{"compound": "In₂SiS₃", "space_group": "P1̄, no. 2", "method": "rVV10", "volume [Å³ per atom]": 26}
{"compound": "NaPSe₃", "space_group": "C2/m, no. 12", "method": "SevenNet-0 (machine-learned potential)", "volume [Å³ per atom]": 29}
{"compound": "Hf₃In", "space_group": "P6₃/mmc, no. 194", "method": "DFT (r2SCAN)", "volume [Å³ per atom]": 22}
{"compound": "HfPd4In3", "space_group": "I4/mmm", "method": "DFT (r2SCAN)", "volume [Å³ per atom]": 18}
{"compound": "GaAl₃N₃Sb", "space_group": "P3m1, no. 156", "method": "r²SCAN+rVV10", "volume [Å³ per atom]": 14}
{"compound": "ReMoB₄", "space_group": "Cm, no. 8", "method": "DFT (PBEsol)", "volume [Å³ per atom]": 9}
{"compound": "Co₄Ni", "space_group": "Immm, no. 71", "method": "SevenNet-0 (machine-learned potential)", "volume [Å³ per atom]": 11}
{"compound": "ordered Sr₂Si₀.₇₅Ge₀.₂₅O₄", "space_group": "P1, no. 1", "method": "DFT (PBEsol)", "volume [Å³ per atom]": 14}
{"compound": "SrCuAs", "space_group": "P-6m2", "method": "PET-OMat-S (machine-learned potential)", "volume [Å³ per atom]": 23}
{"compound": "HfTiNi₂GaBi", "space_group": "Fdd2, no. 43", "method": "SevenNet-l3i5 (machine-learned potential)", "volume [Å³ per atom]": 18}
{"compound": "ordered Ta₀.₂₅Nb₀.₇₅Zn", "space_group": "I4mm, no. 107", "method": "r²SCAN+D3(BJ)+SOC", "volume [Å³ per atom]": 16}
{"compound": "Nb8Se3S", "space_group": "I4mm", "method": "r²SCAN+D3(BJ)", "volume [Å³ per atom]": 18}
{"compound": "Hg₂MgZn₃SSe₅", "space_group": "Cm, no. 8", "method": "DFT (PBEsol)", "volume [Å³ per atom]": 25}
{"compound": "Ti2SeS5", "space_group": "Pm", "method": "r²SCAN+D3(BJ)", "volume [Å³ per atom]": 19}
{"compound": "LaPdZn", "space_group": "Pnma, no. 62", "method": "hybrid DFT (HSE06)", "volume [Å³ per atom]": 22}
{"compound": "Ca₄Zn₃Cu₃Al₂", "space_group": "Pm, no. 6", "method": "hybrid DFT (HSE06)", "volume [Å³ per atom]": 20}
{"compound": "Cu8Al3", "space_group": "C2/m", "method": "EAM (force field)", "volume [Å³ per atom]": 12}
{"compound": "Ta₂MoFe", "space_group": "Fm3̄m, no. 225", "method": "DFT (PBEsol)", "volume [Å³ per atom]": 15}
{"compound": "YNi₂Zn", "space_group": "Pmma, no. 51", "method": "DFT (PBEsol)", "volume [Å³ per atom]": 16}
{"compound": "Zr₃PtPd₂Zn₃", "space_group": "P6̄2m, no. 189", "method": "DFT (PBEsol)", "volume [Å³ per atom]": 17}
{"compound": "Zr₅NbB₅", "space_group": "C2/m, no. 12", "method": "hybrid DFT (HSE06)", "volume [Å³ per atom]": 15}
{"compound": "Hf₄NbVGe₄", "space_group": "P4/m, no. 83", "method": "PET-OMat-S (machine-learned potential)", "volume [Å³ per atom]": 18}
{"compound": "yttrium(III) telluride (Y₂Te₃)", "space_group": "Fddd, no. 70", "method": "DFT (r2SCAN)", "volume [Å³ per atom]": 35}
{"compound": "ordered Sn₀.₇₅Ge₀.₂₅C", "space_group": "P4̄3m, no. 215", "method": "DFT (r2SCAN)", "volume [Å³ per atom]": 15}